Calculated properties

transition-state theory on r2SCAN+rVV10 run on amorphous SiO2 with 4.1×10¹⁴ OH/cm², (1,3-cyclohexadiene)(p-cymene)ruthenium adsorbed on a full inhibitor layer of acetic acid (bound by AcOH + OH* → C2H3O2* + H2O; 3.4 per nm²), cell footprint 1.45 nm², gas pressure set to 10 Pa (remark: not checked against measurements; one patch of a glass that a learned potential made; the slab has a lower form; with estimated vibrations) finished: log10 of the fractional coverage of physisorbed or chemisorbed intact molecules in equilibrium with the gas at 250 °C, not counting reactions = -7.5